Computed values

Crystal, Space group, Case, Method, Remark, Result
ZrTiSi₂, P2₁/m, -, r2SCAN, -, calculated band gap 0.00 eV
InGa₅P₅Sb, P3m1, (0001)-plane biaxial strain: +2.4%, r2SCAN, -, lowest optical phonon at the zone centre (negative if imaginary) 38.39 cm⁻¹
KHBr₂, R3̄m, -, rSCAN, -, hole mass (harmonic mean over directions) 1.581 m_e
Sr2PdAuN, P4/mmm, -, MS-B86bl, -, energy of formation -0.30 eV per atom
CsNdS2, P63/mmc, "+3% biaxial strain in the (0001) plane, other dimensions held", PBEsol+SOC, -, net moment 0.74 μB per atom
HfNb₂WN₄, Pmm2, -, optB88-vdW, doubtful: it includes the strain energy of another functional's geometry, energy of formation -1.31 eV per atom
SrPt₂Cu₃, P6/mmm, -, SevenNet-l3i5 (machine-learned potential), -, shear modulus (Hill average) 41.56 GPa; Young's modulus (Hill average) 110.8 GPa; elastic constant C11 140.8 GPa; elastic constant C12 81.44 GPa; elastic constant C13 89.26 GPa; elastic constant C33 217.1 GPa
Zr₂C, P3̄1m, -, r2SCAN, -, energy of formation -0.65 eV per atom
Mg2NiCu, Fm-3m, -, PBEsol, -, resistivity at 300 K 5.3 μΩ cm
PtRhB₂, F222, -, RPA@r²SCAN, doubtful: the cell and its end members may not have kept one structure, energy of mixing from PtB and RhB in the I4/mmm structure 12.09 meV/atom
CsLi₂F₃, Immm, -, PBEsol, -, volume 13.3 Å³ per atom
LaTaN₂O, Pmc2₁, -, PBEsol, -, energy of formation -2.08 eV per atom